Simulation summary

When the rubidium potassium oxide RbK₅O₃ in P3m1, trigonal is calculated with DFT (r2SCAN), the net moment is 0.00 μB/atom.